First-principles data

Task: estimate the WC result for Bi2O2ClI (space group P4mm).
Answer: electron band mass 0.37 m0

Task: estimate the r²SCAN+D3(BJ) result for Br4I3Cl (space group Imm2) (remark: doubtful: it relaxed to a cell whose proportions differ from the given one's by over 8%).
Answer: electron band mass 0.86 m0

Task: estimate the LDA result for AgAsCO (space group P21/m).
Answer: electron band mass 0.46 m0

Q: What does r²SCAN+D3(BJ)-ATM give for AuAlSe2 (space group I-42d)?
A: The electron band mass is 0.10 m0.

Q: What does PBEsol give for the cesium silver oxide Cs3AgO2 (space group Ibam)?
A: The electron band mass is 0.71 m0.

Task: estimate the r2SCAN result for KInP2S6 (space group Imm2).
Answer: electron band mass 0.75 m0

Task: estimate the PBEsol result for the cadmium tin zinc telluride CdSnZn2Te4 (space group I-4).
Answer: electron band mass 0.23 m0

Q: What does r²SCAN+D3(BJ) give for Y4O4I3Br (space group Cm)?
A: The electron band mass is 1.21 m0.

Q: What does mBEEF give for Cu3VS2Te2 (space group Cmm2) (remark: doubtful)?
A: The electron band mass is 1.50 m0.

Q: What does r2SCAN give for ordered Cd0.2Zn0.8S0.8Te0.2 (space group R3m)?
A: The electron band mass is 0.17 m0.

Q: What does HSE06 give for Ba3Ca3SeS5 (space group Cm) (remark: doubtful)?
A: The electron band mass is 0.42 m0.

Task: estimate the HSE06+D3(BJ) result for TiAs2O6H2 (space group P-3).
Answer: electron band mass 1.52 m0

Q: What does HSE06 give for the copper magnesium gallium sulfide CuMg2GaS4 (space group I-4)?
A: The electron band mass is 0.25 m0.

Q: What does r2SCAN give for the potassium sodium indium chloride KNa2InCl6 (space group R-3)?
A: The electron band mass is 0.79 m0.

Task: estimate the LMBJ result for Y4InGaN6 (space group P2/m) (remark: doubtful).
Answer: electron band mass 0.47 m0

Q: What does GAM give for Ba4Ge2SeS7 (space group P1) (remark: doubtful)?
A: The electron band mass is 0.59 m0.

Task: estimate the HSE06 result for the magnesium zinc arsenide MgZn2As2 (space group P-3m1).
Answer: electron band mass 0.17 m0

Q: What does mTASK give for ordered Ga0.8Al0.2N (space group I-4)?
A: The electron band mass is 0.21 m0.

Q: What does TASK give for the magnesium copper selenide MgCu2Se2 (space group R-3m)?
A: The electron band mass is 0.15 m0.

Task: estimate the HSE06 result for InAl7N5AsP2 (space group Pm).
Answer: electron band mass 0.28 m0

Task: estimate the rev-vdW-DF2 result for SnSi5C6 (space group P3m1).
Answer: electron band mass 0.46 m0

Task: estimate the TASK result for BiSbO4 (space group Cmc21).
Answer: electron band mass 2.07 m0

Task: estimate the HSE06 result for ordered Cd0.2Mg0.8S0.2Se0.8 (space group I-4m2).
Answer: electron band mass 0.21 m0

Task: estimate the PBEsol result for Ga4Se2Te3S (space group P1).
Answer: electron band mass 0.16 m0

Task: estimate the r2SCAN result for Zn6Se5O (space group P31m).
Answer: electron band mass 0.13 m0

Q: What does HSEsol+SOC give for the magnesium beryllium selenide Mg2BeSe3 (space group Cc)?
A: The electron band mass is 0.38 m0.

Q: What does PBEsol give for the copper tin gallium oxide CuSn2GaO4 (space group C2/m)?
A: The electron band mass is 0.55 m0.

Q: What does LDA give for ordered Mg0.25Cd0.5Hg0.25Se (space group I-42m)?
A: The electron band mass is 0.06 m0.

Q: What does r2SCAN give for the lutetium chromium oxide Lu2CrO6 (space group I-42m)?
A: The electron band mass is 1.53 m0.

Task: estimate the r²SCAN+D3(BJ)-ATM result for Be2CdZnSe4 (space group P3m1).
Answer: electron band mass 0.20 m0

Task: estimate the PBEsol result for ordered CsSr0.5Ca0.5H3 (space group Fm-3m).
Answer: electron band mass 0.43 m0

Task: estimate the vdW-DF-cx result for Al2AsPSe6Te2 (space group P1).
Answer: electron band mass 0.83 m0